Simulation summary

- tetragonal HgI2 [I-42d]: HSE06+D3 calculated E_g 2.36 eV [measured: HgI2 (red tetragonal, P42/nmc): band gap 2.1 eV (300 K)]
- tetragonal Rb2AgPdCl5 [P4/mmm]: a calculation of effective masses (r2SCAN on HSE06's structure, without spin-orbit coupling) average effective mass of holes 0.73 m₀, electron density-of-states effective mass 0.51 m₀, lightest principal electron mass 0.51 m₀, largest principal value of the conduction-band effective mass tensor 0.55 m₀, interband spacing to the next-higher band at the electron band edge 4.04 eV, density of states effective mass of holes m_dh 1.47 m₀